DFT results

potassium scandium zirconium oxide KScZr2O6 (Amm2) by DFT (r2SCAN) -> theoretical density 4.263 g/cm³, mean nearest-neighbour (NN) spacing 2.096 Å, lattice parameter a 8.225 Å, cell parameter along the b axis 5.716 Å, lattice parameter c 6.007 Å, mean bond length between the Zr site and its 6 nearest neighbours 2.098 Å